DFT results

Be2SiC2 [No. 137] by DFT-r2SCAN => formation energy per atom -0.11 eV/atom
HgCdBe2Te4 [I-42m] by DFT-r2SCAN => formation energy per atom -0.37 eV/atom
YS2 [No. 129] by vdW-DF3-opt2 => formation energy per atom -1.87 eV/atom
orthorhombic CuGeO3 [Pmma] by DFT-r2SCAN => formation energy per atom -1.36 eV/atom
GdB3O6 [No. 14] by DFT-r2SCAN => formation energy per atom -2.90 eV/atom
Pt2TiO6 [No. 34] by DFT-r2SCAN => formation energy per atom -1.51 eV/atom
Sc2NiS [Cmcm] by DFT-r2SCAN => formation energy per atom -1.27 eV/atom
BaIn2Bi [No. 63] by r2SCAN+rVV10 => formation energy per atom -0.58 eV/atom
Cs2Rb3KTa2O8 [R3] by PBE0 => formation energy per atom -2.27 eV/atom
CaMgAg4 [F-43m] by DFT-r2SCAN => formation energy per atom -0.20 eV/atom
Li5Sc4NbRh4HgSn5 [I-4] by DFT-r2SCAN => formation energy per atom -0.71 eV/atom
CaY2S4 [Fd-3m] by DFT-r2SCAN => formation energy per atom -2.38 eV/atom
MgTiMoO6 [No. 146] by r2SCANh => formation energy per atom -2.66 eV/atom
ZnSc8Hf7N16 [R-3m] by DFT-r2SCAN => formation energy per atom -2.00 eV/atom
Zr6TaN7 [No. 148] by DFT-r2SCAN => formation energy per atom -1.80 eV/atom
CuAgP4 [Pc] by DFT-r2SCAN => formation energy per atom -0.08 eV/atom
HfRhIr2 [No. 123] by DFT-r2SCAN => formation energy per atom -0.85 eV/atom
Ta2WMo3 [P4mm] by DFT-r2SCAN => formation energy per atom -0.17 eV/atom
Be2B3C2N7 [P1] by rev-vdW-DF2 => formation energy per atom -0.90 eV/atom
TaNbWMo [No. 216] by DFT-r2SCAN => formation energy per atom -0.11 eV/atom
Y2Mo3O12 [No. 15] by DFT-r2SCAN => formation energy per atom -2.73 eV/atom
LiGaSn2N4 [No. 121] by DFT-HSE06 => formation energy per atom -0.14 eV/atom
BiVO4 [No. 30] by DFT-r2SCAN => formation energy per atom -2.03 eV/atom
Na4C4As [No. 164] by DFT-r2SCAN => formation energy per atom -0.16 eV/atom